Computed values

single-silanol-terminated (101) surface of α-cristobalite SiO2 with a hydroxyl density of 4.9 nm⁻², etch step (*O)Si(OH)3 + HF(g) → *OH + SiF(OH)3(g) (HF breaking the last Si-O back bond; once the site has reacted with 2 H2O), 1.63 nm² slab model by RPBE//r2SCAN+rVV10 (remark: r2SCAN+rVV10 missed its lab check on barriers) -> energy barrier from the adsorbed reactants to the transition state 1.72 eV, transition-state energy minus the sum of the isolated reactant energies 1.27 eV, E(TS) − E(adsorbed products) 2.14 eV
fluorine-passivated Si(100)-2×1 surface with one fluorine atom on each dimer atom, etch step (*Si)2(*SiF)SiF + H2O(g) + H2O(g) → (*Si)2(*SiF)Si(OH) + HF(g) + H2O(g) (H2O replacing F, with a second H2O as the proton's relay), 1.18 nm² slab model by rev-vdW-DF2//r2SCAN+rVV10 (remark: r2SCAN+rVV10 missed its lab check on barriers; the saddle covers only part of the step) -> energy barrier from the adsorbed reactants to the transition state 0.32 eV, transition-state energy minus the sum of the isolated reactant energies -0.74 eV, E(TS) − E(adsorbed products) 0.11 eV, max(E_later − E_earlier) over all pairs of states on the reaction pathway, desorption included 1.33 eV